Computed values

rutile-type CaBr2 (space group P42/mnm), (001) face, 11.0 Å slab | GGA-PBE | surface energy σ: 0.3 J m⁻²